Simulation summary

GGA-PBEsol run on boron impurity at the CSL Σ3 (111)[1-10] symmetric tilt boundary in face-centred cubic copper, one solute atom per 0.66 nm² (remark: the same calculation in r2SCAN missed its lab check) finished: segregation energy at the most stable site, relative to an interstitial site in bulk Cu (negative = favorable segregation) = 0.00 eV